crystal & symmetry & case & functional & frequency below which heat is carried in 100 nm grains (50%) [cm-1] & frequency below which heat is carried in 100 nm grains (90%) [cm-1] \\
\hline
Ag$_2$MnSnS$_4$ & I-42m, #121 & at T = 300 K & DFT-r2SCAN & 55 & 147 \\